Simulation summary

crystal, space group, case, theory, result
W2ReS5Te, "Cm, no. 8", -, DFT (LDA), N(E) within ~0.4 eV of EF 0.364 states/eV per atom
CuAg3, "Pm-3m, no. 221", -, r2SCAN+SOC, heat of formation 0.09 eV per atom
Au2SiBi2, "P21/m, no. 11", -, PET-OMAD-S (machine-learned potential), V/N 24.1 Å³/atom
Sn2Ge3C, P3m1, +1.2% biaxial strain in the (10-10) plane, LAK, N(E) within ~0.2 eV of EF 0.090 states/eV per atom
Ge3Si7, Imm2, -, DFT-PBEsol, minimum optical phonon frequency ω_min at the Γ point (imaginary modes negative) 76.15 cm⁻¹
AcF2I, P-3m1, -1.6% uniaxial strain along [1-100], r2SCAN+D3(BJ), cell length a 4.308 Å; c 11.82 Å; density 6.777 g/cc; average distance from each atom to its closest neighbor 2.727 Å; shortest I nearest-neighbour distance 3.407 Å; longest I bond length in the first coordination shell 3.590 Å
SnTe, "Pnma, no. 62", biaxially strained by -3% in the (100) plane, DFT-r2SCAN, N(E) within ~0.2 eV of EF 0.058 states/eV per atom
ordered In2As0.5P0.5Bi, "I-4, no. 82", biaxially strained by -0.75% in the (001) plane, PET-MAD-S 1.6 (machine-learned potential), V/N 31.9 Å³/atom